Computed values

| crystal | symmetry | system | functional | remark | result | experiment |
|---|---|---|---|---|---|---|
| weberite-type La3NbO7 | Pnma | -2.4% (100) biaxial strain | HISS | - | calculated band gap 5.04 eV | unstrained La3NbO7 (phase not stated): band gap 3.9 eV (powder) |
| Ti3SSe3Te2 | P3m1 | - | r²SCAN-L | - | density of states within about 0.2 eV of the Fermi energy 0.369 states/eV per atom | - |
| TbRu2CP | Cmcm | - | OFR2 | - | magnetic moment 1.19 Bohr magnetons per atom | - |
| MnBAsO | Pmc21 | at 3 GPa | HSE06 hybrid DFT | - | calculated band gap 0.00 eV | - |
| C10H8 | P2_1/c | 1 GPa | MACE-MPA-0+D3(BJ) (machine-learned potential) | doubtful: it relaxed to a cell whose proportions differ from the given one's by over 8% | lowest zone-center optical phonon frequency (negative if imaginary) 53.78 cm^-1 | - |
| BePbN2 | I-42d | - | r2SCAN meta-GGA | - | hole effective mass mh* harmonically averaged over directions 0.226 mₑ; isotropic shear modulus μ (Hill approximation) 84.10 GPa; E_Hill 211.5 GPa; C11 222.7 GPa; C12 115.0 GPa | - |
| Ti2TaMo5 | I4/mmm | - | DFT (PBEsol) | - | density of states within about 0.4 eV of the Fermi energy 1.018 states/eV per atom | - |
| Pt3TiTeSe7 | P3m1 | 1 GPa | DFT-LDA | - | density of states within about 0.4 eV of the Fermi energy 0.398 states/eV per atom | - |
| Rb2TeBr2Cl2I2 | C2/m | -4.5% strain applied along the [010] axis | MN12-SX | - | calculated band gap 2.39 eV | - |
| LaH2Br | R-3m | - | vdW-DF2 | - | C33 34.73 GPa; C44 9.56 GPa; ν_VRH 0.240 | - |
| CsCl-type PtAl | - | - | vdW-DF2 | - | density of states within about 0.2 eV of the Fermi energy 0.344 states/eV per atom; ⟨vF⟩ 9.695 10⁵ m/s | - |
| C2H8FN4O4P | Cc | - | rVV10 | doubtful: the cell isn't fully relaxed | hole effective mass mh* harmonically averaged over directions 8.985 mₑ | - |